Simulation summary

AM05 gives BaCaY4O8 in F-43m, cubic a mean atomic volume of 16.5 Å^3/atom.
r2SCAN+SOC predicts that PdAuSb2 in P-3m1, trigonal has a mean atomic volume of 22.1 Å^3/atom.
r2SCAN+SOC predicts that AgInSn2 in P4/mmm, tetragonal has a mean atomic volume of 24.3 Å^3/atom.
MACE-MPA-0 (machine-learned potential) predicts that Zr2TiPt2Ni in P2_1/m, monoclinic has a mean atomic volume of 17.6 Å^3/atom.
r2SCAN gives low-temperature orthorhombic NaCN in Pmmn, orthorhombic a mean atomic volume of 15.7 Å^3/atom.
MACE-MPA-0 (machine-learned potential) gives HfTiSi2O8 in Immm, orthorhombic a mean atomic volume of 9.7 Å^3/atom.
r2SCAN predicts that SrGeSe3 in C2/m, monoclinic has a mean atomic volume of 28.3 Å^3/atom.
r2SCAN predicts that In2GaP2Sb in Cm, monoclinic has a mean atomic volume of 26.5 Å^3/atom.
PET-MAD-S 1.6 (machine-learned potential) gives Fr4OCl2 in I4/mmm, tetragonal a mean atomic volume of 42.0 Å^3/atom.
MACE-MPA-0 (machine-learned potential) gives Rh3CoGa4 in P4/mmm, tetragonal a mean atomic volume of 13.5 Å^3/atom.
MACE-MPA-0+D3(BJ) (machine-learned potential) gives Sc3Ga5N8 in I-4m2, tetragonal a mean atomic volume of 12.4 Å^3/atom.
r2SCAN predicts that ZrFe2Sn in Fm-3m, cubic has a mean atomic volume of 14.9 Å^3/atom.